r²SCAN predicts that tetragonal Y2TaNbPb2 (space group P-4m2) has a density of states within about 0.2 eV of the Fermi energy of 0.897 states/eV per atom.

HSE gives rhombohedral Au2NiSn (space group R3m) (applied [1-100]–[0001] shear of +1.8%) a density of states within about 0.2 eV of the Fermi energy of 0.379 states/eV per atom, a ⟨vF⟩ of 8.656 10⁵ m/s, a strain energy of 0.135 meV atom⁻¹ and a shear stress τ of 0.175 GPa.